Calculated properties

- Mg2SnSiN4 (Pc), Al on Si's site: r2SCAN+rVV10, against HSE06's band edges E_A − E_V for Al 0.85 eV, deepest defect transition level, from the nearer of the VBM and CBM 0.85 eV